At the DFT-r2SCAN level, Ca2 Rh1 Sn2 (C2/m, No. 12) shows an unscreened plasma energy of the conduction electrons of 3.27 eV, a smallest principal value of unscreened ħω_p of 2.27 eV, a lowest plasmon excitation energy of 12.85 eV, a −Re(ε)/Im(ε) at a wavelength of 633 nm of 0.01, an αs (opaque sample) of 48 % and a T_vis of a 10 nm film of 33 %.

At the DFT-HSE06 level, B2 Ba1 Se4 (Cc, No. 9) shows a calculated direct band gap of 3.04 eV and a bandgap calculated with spin–orbit coupling (SOC) of 2.90 eV.